Calculated properties

crystal	space group	functional	real part of the dielectric constant at a wavelength of 633 nm	imaginary part of the dielectric function at 633 nm
perovskite-type GdRh₃B	-	r2SCAN	15	30
Y₂AgGe₂	P4/mbm	r2SCAN	7.6	13
Zr₆O	P-31m	r2SCAN	-1.7	27
AuGeS	Pmn2₁	r2SCAN	7.1	14
Pd₈Sn₂Sb	Immm	r2SCAN	-7.6	18
K₂Au₃	Immm	r2SCAN	-0.25	14
SrLa₂Pd₉	R-3m	r2SCAN	-2.8	22
TaPd₆Cu	P4/mmm	r2SCAN	5.9	35
IrCu2Zn8	Immm	r2SCAN	-11	18
Ba2Ni2In3	C2/m	r2SCAN	-0.19	17
MgFeRh₄Ga₂	P4/mmm	r2SCAN	7.0	25
HfNb₃C₄	Pm-3m	r2SCAN	-0.68	9.7